Simulation summary

[PBEsol] TiTaMnIr, (110) film, about 9 Å thick, with Pd for the outermost Ir: calculated band gap Eg = 0.00 eV
[PBEsol] MnS2, neutral Mn vacancy (V_Mn) in a sheet, 36-atom simulation cell, Mn-rich chemical potentials: E_form = 4.16 eV
[PBEsol+DMFT] Y3RhAl3Sn2 (space group #189), (10-10)-oriented surface, 6.2 Å thick film: calculated band gap Eg = 0.00 eV
[MACE-MPA-0 (machine-learned potential)] ordered Cd0.6Zn0.4Se0.4Te0.6 (space group #160): formation energy per atom = -0.55 eV/atom
[r2SCAN] Ta5Rh4Pt (space group #123), (101)-oriented surface, 11.2 Å thick film: density of states within about 0.2 eV of the Fermi energy = 0.728 states/eV per atom
[PBEsol] MgHfBi, slab cut parallel to the (100) plane, film thickness ca. 11 Å, Miller indices {110} referred to the underlying tetragonal lattice: unit-cell parameter a = 4.331 Å, b-axis length = 7.497 Å, mean nearest-neighbour distance = 2.983 Å, separation of the outermost nuclei along the surface normal = 9.165 Å
[SCAN+rVV10] ordered Zr0.25Ti0.75Se2, neutral Ti vacancy (V_Ti) in a sheet, 36-atom simulation cell: electron work function = 6.01 eV
[r²SCAN+rVV10] WMoSSe3 (space group P2/m): hole eff. mass (directional harmonic avg.) = 0.937 mₑ
[PBEsol] tetragonal SrHfO3 (space group I4/mcm), Mn substituting for Hf, 1 in 6: substitutional energy = 5.37 eV
[r2SCAN] Sc3ZnGa3Ge2 (space group P-62m), (10-10) surface, 5.9 Å film: density of states within about 0.2 eV of the Fermi energy = 0.353 states/eV per atom
[PBEsol] L12 Fe3Ga (space group #221), (311)-oriented surface, 5.4 Å thick film: total magnetic moment per atom = 1.81 μ_B/atom
[PBEsol] YAuO (space group #129), (100)-oriented surface, 7.6 Å thick film: E_vac − E_CBM = 3.32 eV
[PET-OMat-S (machine-learned potential)] MgHfZn2 (space group #225) (remark: without LO-TO splitting): highest Γ-point phonon frequency = 243 cm-1
[PBEsol] Rb3OI (space group #194), (11-20)-oriented surface, 7.7 Å thick film: E_vac − E_CBM = 1.16 eV
[r²SCAN+SOC] YScSe2 (space group P-3m1), (10-10) surface, 9.9 Å film: surface energy σ = 0.81 J/m²
[HSE06] Ag3PSe4 (space group #31), Au dopant on an Ag site (Au_Ag) (site 1 of 2), dopant: Au, 16.7% (remark: doubtful: this method may have relaxed the cell to another structure than the given one): calculated widest band gap in the vicinity of the Fermi level = 1.194 eV, calculated energy gap between occupied and unoccupied states = 1.194 eV
[rVV10] Cu2VS4 (space group #111), ultrathin sheet, 1-layer: calculated band gap Eg = 0.00 eV
[LDA] NiGaSnSiO6 (space group #146) (remark: doubtful: it includes the strain energy of another functional's geometry): formation energy per atom = -1.85 eV/atom
[LDA] ordered PbS0.25Se0.25Te0.5 (space group #166), As dopant on a Se site (As_Se), site fraction 1/4 (remark: doubtful): substitutional energy = 1.25 eV
[r²SCAN+SOC] PdAu2Cu2Zn2 (space group #12), (001)-oriented surface, 12.5 Å thick film: electron work function = 4.62 eV
[r²SCAN+rVV10] Rb2ZrCl2I4 (space group #12) (remark: doubtful): electron effective mass = 1.48 mₑ
[r2SCAN] LiNbO3-type ZnGeO3, In dopant on a Zn site (In_Zn), site fraction 1/8 (remark: doubtful): substitutional energy = 1.56 eV
[HSE06] K2MnH6 (space group Fm-3m), Re substituting for Mn, 1 in 4 (remark: doubtful): calculated widest band gap in the vicinity of the Fermi level = 1.726 eV
[SCAN+rVV10] Ti6PtNiSi8 (space group #6), neutral Ti vacancy (V_Ti) (site 3 of 6), 32-atom simulation cell: density of states within about 0.4 eV of the Fermi energy = 0.551 states/eV per atom
[r2SCAN] Sc4AuZnGa2 (space group #166), Cu dopant on a Zn site (Cu_Zn), site fraction 1/4: unit-cell parameter a = 4.733 Å, lattice parameter c = 23.22 Å, average distance from the impurity site to the 8 nearest atoms = 2.875 Å, relative change in volume per atom = -0.501 %
[rVV10] YSI (space group Pmmn), sheet, 2 layers: VBM depth below vacuum = 6.60 eV
[HSE06] K2B4BiPO12 (space group #2): excess enthalpy over a mechanical mixture of R-3 KB2BiO6 and R-3 KB2PO6 = 25.37 meV/atom
[SCAN+rVV10] Nb2MoSe6 (space group #2), neutral native Nb interstitial (Nb_i), 36-atom simulation cell: density of states within about 0.4 eV of the Fermi energy = 0.329 states/eV per atom
[HSEsol] CaAl2O4 (space group P21/m), (010) surface, 3.8 Å film: calculated band gap Eg = 5.15 eV
[LDA] TaNbSn (space group #107), (100)-oriented surface, 12.3 Å thick film: electron work function = 3.87 eV
[r²SCAN+rVV10] Ti2NbCu12 (space group I4/m): density of states within about 0.4 eV of the Fermi energy = 0.541 states/eV per atom
[HSE06] Au2Cu, slab cut parallel to the (001) plane, with a thickness of about 11 Å (remark: doubtful): density of states within about 0.2 eV of the Fermi energy = 0.256 states/eV per atom